First-principles data

- Ru6WTi5 (Immm, #71): PET-OMat-S (machine-learned potential) formation enthalpy -0.6 eV per atom